Computed values

Compound	Method	Total energy change from the initial state [eV]
Si: the Si(001) surface with 1 As, 1 P and 4 H added, structure e6de13	PBEsol	-0.71